First-principles data

When a neutral Sn vacancy in Ag2SnSb in P21/m (32-atom cell) is calculated with r2SCAN+SOC, the density of states within about 0.4 eV of the Fermi level is 0.355 states/eV per atom. We ran optB88-vdW on the neutral titanium vacancy (site 2 of 2) in TiMoSeTe3 in P3m1, trigonal (periodic cell with 36 atoms) and found that its density of states within about 0.4 eV of the Fermi level is 0.478 states/eV per atom.